Formula & Symmetry & Method & Result \\
\hline
tetragonal K2SeBr6 & P4/mnc, tetragonal & r²SCAN+rVV10 & potassium 3p occupation number per atom 6.0; VBM-referenced center of mass of the occupied K 3p partial DOS -12.22 eV; selenium 4p occupation number per atom 3.2; bromine 4p occupation number per atom 5.4; VBM-referenced center of mass of the occupied Br 4p partial DOS -1.36 eV \\
triclinic Al(NO3)(SeO4)·7H2O & P-1, triclinic & r²SCAN+rVV10 & selenium 4p occupation number per atom 1.4; VBM-referenced center of mass of the occupied Se 4p partial DOS -5.48 eV; oxygen 2p occupation number per atom 4.9; VBM-referenced center of mass of the occupied O 2p partial DOS -3.52 eV \\
Ga4Al2O9 & P-3c1 & r2SCAN & oxygen 2p occupation number per atom 5.0; VBM-referenced center of mass of the occupied O 2p partial DOS -2.33 eV \\
La8Ru3Ir & Cm & r2SCAN & iridium 5d occupation number per atom 8.0; DOS-weighted average of E − EF over occupied Ir 5d states -2.87 eV \\
monoclinic Sc6Ge2BiSe3 & C2/m, monoclinic & r2SCAN & scandium 3d occupation number per atom 1.8; DOS-weighted average of E − EF over occupied Sc 3d states -2.66 eV; germanium 4s occupation number per atom 1.5; DOS-weighted average of E − EF over occupied Ge 4s states -8.52 eV; germanium 4p occupation number per atom 3.4; DOS-weighted average of E − EF over occupied Ge 4p states -2.04 eV \\
monoclinic NiMn4O8 (nickel manganese oxide) & C2/m, monoclinic & r²SCAN+U & nickel 3d occupation number per atom 8.2; DOS-weighted average of E − EF over occupied Ni 3d states -3.36 eV; manganese 3d occupation number per atom 4.9; DOS-weighted average of E − EF over occupied Mn 3d states -4.41 eV; oxygen 2p occupation number per atom 5.0; DOS-weighted average of E − EF over occupied O 2p states -4.04 eV \\
Ca8Pt2Au3 & Cmmm & r2SCAN & platinum 5d occupation number per atom 9.6; DOS-weighted average of E − EF over occupied Pt 5d states -3.11 eV; gold 5d occupation number per atom 9.8; DOS-weighted average of E − EF over occupied Au 5d states -4.97 eV \\
tetragonal Mg2CdZn2Te5 (magnesium cadmium zinc telluride) & I-4m2, tetragonal & r²SCAN+rVV10 & cadmium 4d occupation number per atom 10; VBM-referenced center of mass of the occupied Cd 4d partial DOS -8.17 eV; zinc 3d occupation number per atom 10; VBM-referenced center of mass of the occupied Zn 3d partial DOS -6.63 eV; tellurium 5s occupation number per atom 1.9; VBM-referenced center of mass of the occupied Te 5s partial DOS -10.69 eV \\
tetragonal SrLaMn2O6 (strontium lanthanum manganese oxide) & I-42m, tetragonal & r²SCAN+U & oxygen 2p occupation number per atom 5.0; DOS-weighted average of E − EF over occupied O 2p states -3.49 eV \\
orthorhombic Zr3PdPt2InAl2 & Amm2, orthorhombic & r2SCAN & indium 5s occupation number per atom 1.1; DOS-weighted average of E − EF over occupied In 5s states -6.52 eV; indium 5p occupation number per atom 2.4; DOS-weighted average of E − EF over occupied In 5p states -3.10 eV; aluminum 3p occupation number per atom 2.4; DOS-weighted average of E − EF over occupied Al 3p states -3.21 eV \\
triclinic C10H28Cl2N2O2S2 & P-1, triclinic & r²SCAN+rVV10 & nitrogen 2p occupation number per atom 3.9; VBM-referenced center of mass of the occupied N 2p partial DOS -7.33 eV; sulfur 3p occupation number per atom 2.7; VBM-referenced center of mass of the occupied S 3p partial DOS -4.40 eV; chlorine 3p occupation number per atom 5.7; VBM-referenced center of mass of the occupied Cl 3p partial DOS -0.80 eV \\
orthorhombic CaPd6In5 intermetallic & Cmmm, orthorhombic & r2SCAN & palladium 4d occupation number per atom 9.4; DOS-weighted average of E − EF over occupied Pd 4d states -3.20 eV; indium 5s occupation number per atom 1.1; DOS-weighted average of E − EF over occupied In 5s states -6.46 eV; indium 5p occupation number per atom 2.1; DOS-weighted average of E − EF over occupied In 5p states -3.47 eV \\